Calculated properties

substitutional As on Si site 12 (4 Ti and 4 Si neighbors) in the film of the amorphous Ti0.33Si0.67/Si contact (sample 1) by r²SCAN → volume added by the dopant 4.63 Å³, energy left once the dopant is taken out 0.00015 eV, volume change left once the dopant is taken out, in size 0.10 Å³
Σ9(221) GB in copper with S (site 1) and C (site 3) interstitials, a vacancy at the large-volume site and S substituted at the small-volume site by r2SCAN (our DFT code, on a learned potential's structure) → specific resistance 1.890 fΩ m²
Σ = 7 (123) boundary in Cu with C inserted into interstice 2 by LDA (SIESTA, on a learned potential's structure, single-ζ) → specific resistance 0.543 fΩ m²
Ru/Ir/Rh(111) surface (one Ru layer) with adsorbed oxygen by the mean of r2SCAN and BEEF-vdW → O adsorption energy at 1/4 ML -2.81 eV, upright O vibration at 1/4 ML 487 cm⁻¹, energy of swapping the top two layers under oxygen 0.32 eV/atom
O* on Pd_ML/Ru(0001) after O2 exposure (3 L, T = 350 K) by kinetic Monte Carlo on BEEF-vdW (VASP) → oxygen coverage 0.00 ML
oxygen on Pd(111), after 1 L of O2 at 700 K by kinetic Monte Carlo on BEEF-vdW (VASP) → oxygen coverage 0.00 ML
oxygen on Mo(110), after 3 L of O2 at 350 K by kinetic Monte Carlo on the mean of r2SCAN and BEEF-vdW → oxygen coverage 0.30 ML
a Σ11(332) grain boundary in Rh with C in hole 1 by r2SCAN (our DFT code, on a learned potential's structure) → specific resistance 0.429 fΩ m²
C hopping along NH(for O)-Si⁴⁺-NH(for O) at a Si(001)/SiO2 interface, model A (around 4: Si-O-Si 126° and 162°) at -3.0% strain by HSE06 (VASP, on relaxed structures, arrangements: 3, test path: True) → migration barrier 3.66 eV
Σ3(111) grain boundary in W with substitutional S at the tight site (2-fold supercell) by r2SCAN (our DFT code, on a learned potential's structure, mesh ang: 24, spin orbit: True) → segregation energy per defect -2.57 eV
B for Si in plane 1 (site 3, with 3 Co and 2 Si as neighbours) at a contact of amorphous Co0.50Si0.50 on Si, sample 4 by HSE06 (VASP, unrelaxed, k points: 2) → segregation energy from the bulk -0.76 eV
Ru (10-13) GB co-doped with C (interstitial position 1) and S (large-volume substitutional position) by r²SCAN → segregation energy per defect -1.19 eV, boundary energy -0.92 J/m², excess volume 1.10 Å, specific resistance 0.752 fΩ m²
Ga for Ge in plane 1 (site 4, with 3 Ti, 2 Ge and 1 Si as neighbours) at a contact of amorphous Ti0.50(Si,Ge)0.50 on Si0.5Ge0.5, sample 9 by r²SCAN → volume added by the dopant -2.62 Å³, energy left once the dopant is taken out 0.0014 eV, volume change left once the dopant is taken out, in size 0.10 Å³
Σ11(113) iridium grain boundary containing an interstitial boron impurity at site 1 by r²SCAN → excess volume 0.515 Å, specific resistance 0.436 fΩ m²
C-doped Mo Σ3(111) grain boundary (interstitial site 1) by r2SCAN (our DFT code, on a learned potential's structure) → specific resistance 1.145 fΩ m²
Se_Si at the a-Ti0.50Si0.50/Si contact (plane 4, site 8, 4 Si neighbours, wide sample 7) by HSE06 + SOC → segregation energy from the bulk -0.77 eV, shift of the electron barrier -0.524 eV
Σ13(134) boundary of Rh with S occupying interstitial position 3 by HSE06 (our DFT code, on a learned potential's structure, mesh ang: 11.9) → segregation energy per defect -2.86 eV
one nitrogen atom moving along the C-O-Si⁴⁺ linkage (one Si⁴⁺ replaced by C) in the amorphous SiO2 network (model A, across 2, 123° Si-O-Si angle) by HSE06 (VASP, on a learned potential's structure) → formation energy relative to the atom in crystalline Si 1.52 eV
Sb for Si in plane 4 (site 4, with 4 Si as neighbours) at a contact of amorphous Ti0.50Si0.50 on Si, sample 14 by HSE06 + SOC → segregation energy from the bulk -0.47 eV, shift of the electron barrier -0.520 eV
Si⁰ → Si²⁺ → O hop of S in Si(001)/SiO2 interface model B (entry 55, d_Si-Si = 2.36 Å, θ_Si-O-Si = 153°, strain ε = -1.5%) by HSE06 → energy change in the hop 2.19 eV, migration barrier 3.25 eV
O* on Pd_ML/Pt(111) after O2 exposure (300 L, T = 600 K) by the mean of r2SCAN and BEEF-vdW (remark: a saddle wasn't confirmed) → adsorption energy of the last O atoms -1.26 eV, mean O adsorption energy -1.25 eV
oxygen adlayer on Rh(111) with the second metal layer replaced by Ru by r2SCAN (our DFT code) → O adsorption energy at 1/4 ML -1.84 eV, O adsorption energy from 1/4 to 1/2 ML -1.27 eV
Si jump Si²⁺ → O → Si⁴⁺ in Si(110)/SiO2 interface model A (across no. 2, Si-O-Si bond angle of 128°) by r2SCAN (VASP, on a learned potential's structure, mesh: 4) → migration barrier 1.58 eV
O_ads on V(110) (O2 dose 200 L, dosing temperature 400 K) by the mean of r2SCAN and BEEF-vdW (remark: a bulk oxide is more stable) → adsorption energy of the last O atoms -2.47 eV, mean O adsorption energy -4.30 eV